PBE+D3(BJ) gives VPt₃Se₈ (No. 164) a V/N of 20.0 A^3/atom.
PBE predicts that Sb₂NbVO₁₀ (No. 6) has a V/N of 15.6 A^3/atom.
revPBE+D3(BJ) predicts that KAlGeO4 (P63) has a V/N of 15.4 A^3/atom.
PBE gives Be₂YNbSi₂ (No. 164) a V/N of 15.0 A^3/atom.